When W5Zn2C4 (space group R3m, #160) is calculated with r2SCAN, the crystallographic density Dx is 14.10 g/cm3, the cohesive energy is 6.71 eV/atom and the N(EF) is 0.159 per eV per atom.

We ran r2SCAN on BaCo2Ge2(001) (space group I4/mmm, #139) (another cut) and found that its surface energy σ is 1.03 J/m2.